DFT (r2SCAN) run on LiAgSO4 (space group I-4) finished: nearest neighbours (S–O) = 1.48 Å, nearest neighbours (Li–O) = 1.95 Å, nearest neighbours (Ag–O) = 2.39 Å
DFT (r2SCAN) run on La3Y2Ge3 (space group P63/mcm) finished: nearest neighbours (La–Ge) = 3.07 Å, nearest neighbours (Y–Ge) = 3.20 Å
DFT (r2SCAN) run on MgPdCuAl (space group F-43m) finished: nearest neighbours (Mg–Cu) = 2.65 Å, nearest neighbours (Mg–Pd) = 2.65 Å, nearest neighbours (Pd–Al) = 2.65 Å
r2SCAN+rVV10 run on C10H13ClN6O3 (space group P-1) finished: nearest neighbours (H–Cl) = 2.12 Å
DFT (r2SCAN) run on La2Pd4AuP3 (space group P-4m2) finished: nearest neighbours (Pd–P) = 2.32 Å, nearest neighbours (Pd–Au) = 2.62 Å, nearest neighbours (La–Pd) = 3.21 Å
r2SCAN+rVV10 run on In2Pu2Br7 (space group Cmmm) finished: nearest neighbours (Pu–Br) = 2.97 Å, nearest neighbours (In–Br) = 3.20 Å
r2SCAN+rVV10 run on Sn3GeS4 (space group Pm) finished: nearest neighbours (Ge–S) = 2.42 Å, nearest neighbours (Sn–S) = 2.61 Å
DFT (r2SCAN) run on Pd9Sn2Sb (space group P4/mmm) finished: nearest neighbours (Pd–Sn) = 2.82 Å, nearest neighbours (Pd–Pd) = 2.83 Å, nearest neighbours (Pd–Sb) = 2.83 Å
r2SCAN+rVV10 run on C12H18N6O (space group C2/c) finished: nearest neighbours (H–O) = 0.98 Å, nearest neighbours (C–H) = 1.08 Å, nearest neighbours (C–N) = 1.28 Å
DFT (r2SCAN) run on Y6MgRh2 (space group Immm) finished: nearest neighbours (Rh–Rh) = 2.69 Å, nearest neighbours (Y–Rh) = 2.72 Å, nearest neighbours (Y–Mg) = 3.13 Å
DFT (r2SCAN) run on PtAg6 (space group R-3m) finished: nearest neighbours (Pt–Ag) = 2.78 Å, nearest neighbours (Ag–Ag) = 2.79 Å
r2SCAN+U+rVV10 run on RbCuFeBr5 (space group P1) finished: nearest neighbours (Fe–Br) = 2.40 Å, nearest neighbours (Cu–Br) = 2.41 Å, nearest neighbours (Rb–Br) = 3.39 Å
r2SCAN+U run on Li2Ni(PO4)2 (space group Cm) finished: nearest neighbours (P–O) = 1.53 Å, nearest neighbours (Li–O) = 1.93 Å, nearest neighbours (Ni–O) = 1.99 Å
DFT (r2SCAN) run on YPt2Si2 (space group Fmmm) finished: nearest neighbours (Si–Si) = 2.34 Å, nearest neighbours (Pt–Si) = 2.46 Å, nearest neighbours (Y–Si) = 3.03 Å
DFT (r2SCAN) run on Mo4Al3 (space group I4/mmm) finished: nearest neighbours (Mo–Mo) = 2.66 Å, nearest neighbours (Al–Al) = 2.73 Å, nearest neighbours (Mo–Al) = 2.74 Å
DFT (r2SCAN) run on Zr4InSbN2 (space group P-6m2) finished: nearest neighbours (Zr–N) = 2.27 Å, nearest neighbours (Zr–Sb) = 2.95 Å, nearest neighbours (Zr–In) = 3.14 Å
r2SCAN+U run on 4H-BaMnO3 (space group P63/mmc) finished: nearest neighbours (Mn–O) = 1.90 Å, nearest neighbours (Ba–O) = 2.82 Å
DFT (r2SCAN) run on U4PdGa12 (space group Im-3m) finished: nearest neighbours (Pd–Ga) = 2.54 Å, nearest neighbours (Ga–Ga) = 2.79 Å, nearest neighbours (U–Ga) = 3.05 Å
r2SCAN+rVV10 run on C10H18N2O6 (space group P21) finished: nearest neighbours (H–N) = 1.03 Å, nearest neighbours (H–O) = 1.07 Å, nearest neighbours (C–H) = 1.08 Å, nearest neighbours (C–O) = 1.23 Å
r2SCAN+rVV10 run on C16H13ClO2S (space group P-1) finished: nearest neighbours (C–H) = 1.08 Å, nearest neighbours (C–O) = 1.37 Å, nearest neighbours (C–C) = 1.38 Å, nearest neighbours (O–S) = 1.50 Å, nearest neighbours (C–Cl) = 1.74 Å
DFT (r2SCAN) run on Sr3Ag8Al3 (space group C2/m) finished: nearest neighbours (Ag–Al) = 2.58 Å, nearest neighbours (Sr–Ag) = 3.11 Å
r2SCAN+rVV10 run on Rb4Sn3Cl10 (space group I4/mmm) finished: nearest neighbours (Sn–Cl) = 2.70 Å, nearest neighbours (Rb–Cl) = 3.19 Å
DFT (r2SCAN) run on LaRuAl4 (space group Pmma) finished: nearest neighbours (Ru–Al) = 2.37 Å, nearest neighbours (La–Ru) = 3.06 Å
r2SCAN+U run on PbCd2MnO6 (space group P21/c) finished: nearest neighbours (Mn–O) = 1.91 Å, nearest neighbours (Pb–O) = 2.15 Å, nearest neighbours (Cd–O) = 2.25 Å